Calculated properties

Task: estimate the r2SCAN on HSE06 geometries result for a vanadium-for-Si substitution next to a C monovacancy in 4H-silicon carbide (4H polytype, charge 0, spin 1/2, on the hexagonal site of C and the hexagonal site of Si, about Cs symmetry, nucleus: C with 4 Si at 1.87 to 1.89 Å, 3.46 Å from the atom with the most spin, mean of 2 alike) (remark: in a test radical the isotropic part was over 25% off the all-electron value).
Answer: ¹³C Fermi contact term a -12.2 MHz and ¹³C anisotropic hyperfine parameter b (A∥ = a + 2b) -1.32 MHz